Calculated properties

| compound | system | functional | remark | energy relative to the wurtzite phase [meV per formula unit] |
|---|---|---|---|---|
| Ca-doped rocksalt Al0.67Sc0.33N with 12.5% cation substitution and charge-compensating vacancies on 4.17% of the nitrogen sites | stress-free, one quasi-random Al26Sc16Ca6N46 cell | r2SCAN+rVV10 | this method missed its lab check | 82.1 |